Calculated properties

r2SCAN predicts that ScRuPdGa [F-43m] has an average volume per atom of 15.1 A^3/atom.